Calculations on Si impurity at the bcc-Mo Σ11(332)[11̄0] STGB (X_Mo substitutional at the GB, distance to GB plane 1.9 Å, one X atom per 0.93 nm²) with r²SCAN (remark: this method missed its lab check) yield a segregation energy relative to a substitutional site in bulk Mo (negative = favorable segregation) of -0.51 eV.